HSE06 ΔSCF on r2SCAN+rVV10 geometries gives a surface In atom (bonded to 5 O, and to F of the adsorbate; 1.4 Å below the adsorbate-free surface's top heavy atom; one of 2 alike) beside the adsorbed product of the step O-H* + WF6 → O-WF5* + HF on (111) facet of In<sub>2</sub>O<sub>3</sub> in the bixbyite structure, hydroxylated to 3.4 bridging OH per nm² (θ = 0.56 nm⁻²) (remark: its lab check passed, but had no case like this; its calibration, in a metal, may not carry over; the product may have lower forms) a core-level In 3d5/2 binding energy (from the vacuum level of the adsorbate-free surface, calibrated to one measured line) of 448.62 eV.
RPBE ΔSCF on r2SCAN+rVV10 geometries gives an In atom (in a molecule with no bond to the surface; bonded to 3 C) of intact adsorbed InMe3 on Ru(0001) surface with a monolayer of hydrogen adsorbed at fcc hollow sites (θ = 0.99 nm⁻²) (remark: its lab check passed, but had no case like this; its calibration, in a metal, may not carry over; a charge-transfer final state, so the main line may lie higher) a core-level In 3d5/2 binding energy (from the Fermi level, calibrated to one measured line) of 443.47 eV.
r2SCAN ΔSCF on r2SCAN+rVV10 geometries gives an In atom (in C5H13InNO; bonded to C and O, and to 2 O of the surface) of the adsorbed product of the step O-InMe(dmp)* + H2O → O-In(OH)(dmp)* + CH4 (earlier: InMe2(dmp) binds at O-H and loses Me as CH4; dmp = 3-dimethylaminopropyl) on hydroxylated (0001) surface of wurtzite ZnO with 5.6 bridging OH groups per nm² (θ = 0.92 nm⁻²) (remark: its lab check passed, but had no case like this; the slab has an unscreened polarization field; the slab's own field lowers the top's lines by roughly 0.2 eV against the substrate's; its calibration, in a metal, may not carry over; the product may have lower forms) a core-level In 3d5/2 binding energy (from the vacuum level of the adsorbate-free surface, calibrated to one measured line) of 447.42 eV.